Simulation summary

| Crystal | Space group | Case | Functional | Remark | Result |
|---|---|---|---|---|---|
| WMoGe2Si2 | Cm | +2% biaxial strain in the (001) plane | PET-OMat-S (machine-learned potential) | - | E_strain 15.22 meV per atom; average in-plane stress (tensile positive) 8.037 GPa |
| LaRu₃Si₂ | P6/mmm | +3% isotropic strain within the (0001) plane | DFT-PBEsol | doubtful | E_strain 7.638 meV per atom; average in-plane stress (tensile positive) 2.064 GPa |
| HfWN2 | P-6m2 | +1% biaxial strain in the (10-10) plane | SevenNet-l3i5 (machine-learned potential) | - | E_strain 3.372 meV per atom; average in-plane stress (tensile positive) 4.951 GPa |
| BiSbSe₃ | Cc | under biaxial strain of +2% in the (100) plane, other dimensions fixed | WC | - | E_strain 6.752 meV per atom; average in-plane stress (tensile positive) 1.907 GPa |
| Sc₂GaY₂N₅ | I4/mmm | [100] axis strained uniaxially by -0.5% | LAK | - | E_strain 0.314 meV per atom; longitudinal stress in uniaxial tension (+) or compression (−) -1.526 GPa |
| Rb₂NiTe₂ | Immm | [010] axis strained uniaxially by +1% | DFT-PBE | - | E_strain 0.295 meV per atom; longitudinal stress in uniaxial tension (+) or compression (−) 0.270 GPa |
| Ca₂WTeO₈ | I4̄ | -3% isotropic strain within the (100) plane | DFT-PBEsol | - | E_strain 4.645 meV per atom; average in-plane stress (tensile positive) -1.375 GPa |
| InGaO₃ | R3c | +1.6% isotropic strain within the (112̄0) plane | DFT-r2SCAN | - | E_strain 4.802 meV per atom; average in-plane stress (tensile positive) 4.416 GPa |